Computed values

Q: What does GGA-PBEsol give for Zr2NiCu(001) surface (P2_1/m) (11.9 Å thick layer)?
A: The density of states within about 0.2 eV of the Fermi level is 1.060 states/eV per atom.

Q: What does optB88-vdW give for the (100) surface of HfTa2Ge2 (P4/mbm) (13.9 Å film)?
A: The density of states within about 0.2 eV of the Fermi level is 0.580 states/eV per atom.

Q: What does GGA-PBEsol give for Ag3CuAl2(110) surface (P4mm) (8.6 Å thick layer)?
A: The density of states within about 0.2 eV of the Fermi level is 0.314 states/eV per atom.

Q: What does LDA give for Ni3AgSn2Sb(010) surface (Cm) (10.3 Å thick layer)?
A: The density of states within about 0.2 eV of the Fermi level is 0.655 states/eV per atom.

Task: estimate the r²SCAN result for a (0001) surface slab of Pt2AuSn4 (~9 Å thick, indexed on the ordered crystal's axes).
Answer: density of states within about 0.2 eV of the Fermi level 0.597 states/eV per atom

Q: What does r²SCAN+D3(BJ)-ATM give for the (001) surface of Pt5PdCu6 (P2/m) (6.5 Å film)?
A: The density of states within about 0.2 eV of the Fermi level is 0.836 states/eV per atom.

Q: What does r²SCAN give for LaRhNiSi2(100) surface (I-4m2) (8.1 Å thick layer)?
A: The density of states within about 0.2 eV of the Fermi level is 0.505 states/eV per atom.

Q: What does rMS-RPBEl give for Hf4MoPd (P4/mmm)?
A: The density of states within about 0.2 eV of the Fermi level is 1.269 states/eV per atom.

Task: estimate the r²SCAN result for NbSi2C3(100) surface (Imm2) (9.4 Å thick layer).
Answer: density of states within about 0.2 eV of the Fermi level 0.289 states/eV per atom

Task: estimate the r²SCAN result for CoPd3Ni3 (R3m).
Answer: density of states within about 0.2 eV of the Fermi level 0.949 states/eV per atom, spin polarisation near the Fermi level -67.06 % and largest spin moment on one atom 2.086 μB

Q: What does r²SCAN give for the (100) surface of Ag3Zn4Al4 (P-1) (9.4 Å film)?
A: The density of states within about 0.2 eV of the Fermi level is 0.318 states/eV per atom.

Q: What does GGA-PBEsol give for a (10-10) film of Mg3Y2Au4 (about 8 Å thick (on the ordered crystal's own axes))?
A: The density of states within about 0.2 eV of the Fermi level is 0.521 states/eV per atom.

Q: What does HISS give for Pd2Au2Al(101) surface (I4/mmm) (8.6 Å thick layer)?
A: The density of states within about 0.2 eV of the Fermi level is 0.241 states/eV per atom.

Q: What does r²SCAN give for a (110) surface slab of MgAg2Cu (~11 Å thick, outermost Ag replaced by Cd)?
A: The density of states within about 0.2 eV of the Fermi level is 0.357 states/eV per atom.

Task: estimate the HSE06 result for Hf3SiC (Cmcm).
Answer: density of states within about 0.2 eV of the Fermi level 0.387 states/eV per atom

Q: What does r²SCAN give for CoPdNi2(110) surface (P4/mmm) (3.6 Å thick layer)?
A: The density of states within about 0.2 eV of the Fermi level is 1.241 states/eV per atom and the largest spin moment on one atom is 2.132 μB.

Task: estimate the r²SCAN result for ScPtCu (I4mm).
Answer: density of states within about 0.2 eV of the Fermi level 0.494 states/eV per atom and mean Fermi velocity 4.649 10⁵ m/s

Q: What does TASK give for NbPd(110) surface (P4/mmm) (11.8 Å thick layer)?
A: The density of states within about 0.2 eV of the Fermi level is 0.788 states/eV per atom.

Q: What does GGA-PBEsol give for Y3Te2Se(110) surface (I4/mmm) (8.9 Å thick layer)?
A: The density of states within about 0.2 eV of the Fermi level is 0.518 states/eV per atom.

Q: What does LDA give for a (100) surface slab of Mg2LaZn2 (~9 Å thick, indexed on the ordered crystal's axes)?
A: The density of states within about 0.2 eV of the Fermi level is 0.839 states/eV per atom.

Task: estimate the r²SCAN result for TiFe2Rh(110) surface (F-43m) (4.2 Å thick layer) (remark: doubtful).
Answer: density of states within about 0.2 eV of the Fermi level 0.810 states/eV per atom, spin polarisation near the Fermi level -49.75 % and largest spin moment on one atom 3.030 μB

Task: estimate the r²SCAN result for the (100) surface of Mg3Ir2Cu (Cmmm) (8.6 Å film).
Answer: density of states within about 0.2 eV of the Fermi level 0.404 states/eV per atom

Q: What does WC give for a (001) film of Ti2Rh3 (about 8 Å thick)?
A: The density of states within about 0.2 eV of the Fermi level is 1.000 states/eV per atom.

Q: What does GGA-PBEsol give for USiS(100) surface (P4/nmm) (7.4 Å thick layer)?
A: The density of states within about 0.2 eV of the Fermi level is 1.754 states/eV per atom, the spin polarisation near the Fermi level is 80.72 % and the largest spin moment on one atom is 1.764 μB.